Simulation summary

- FeRhSe2 [P-4m2, no. 115]: rVV10 elastic tensor component C33 39.94 GPa, elastic tensor component C44 11.02 GPa, Poisson's ratio (Hill) 0.270
- In3Ga2P5 [I-4m2], (100) surface, 8.0 Å film: LAK E_vac − E_CBM 3.84 eV
- Ti4AlN3 MAX phase, B_N center (site 2 of 2), 4.17% B: PBEsol+DMFT largest lasting magnetic moment of any d shell in the paramagnetic regime 0.087 μ_B, largest equal-time local magnetic moment of any d shell 1.541 μ_B
- CsCl-type CaCd: r2SCAN+SOC DOS near E_F (about ±0.4 eV) 0.619 states/eV per atom
- HfZrCN [I-4m2, no. 119], (100) surface plane, 6.9 Å film: DFT (LDA) (remark: doubtful) DOS near E_F (about ±0.2 eV) 0.275 states/eV per atom
- B3P2Sb [P3m1], neutral B-on-P antisite (site 4 of 4), 48-atom cell: AM05 (remark: doubtful: the moment doesn't fit the electron count, so bands are partly filled on this k-mesh) net spin magnetisation per cell 0.625 μ_B, max. atomic spin moment m_s 0.072 μ_B
- Cu2ZnGeTe4 [I-42m], Co substituting for Ge, 1 in 4: vdW-DF-cx (remark: doubtful: it includes the strain energy of another functional's geometry) energy of substitution 1.18 eV
- TaWMo4Al2 [R-3m, no. 166]: DFT-PBEsol (remark: without LO-TO splitting) highest-frequency Γ mode without LO–TO splitting 324 1/cm
- Hf3CuC [Cmcm], (110) surface, 9.5 Å film: DFT-HSE06 theoretical band-gap energy 0.00 eV
- TaTi3Co12 [Immm, no. 71]: DFT-PBEsol atomic volume 11.4 Å³/atom
- Cr5Al [Cmmm]: DFT-r2SCAN (remark: doubtful) ΔH_f -0.08 eV per atom
- Ta3MnRu2, thin film exposing the (110) face, about 9 Å thick: DFT-PBEsol work function φ 4.68 eV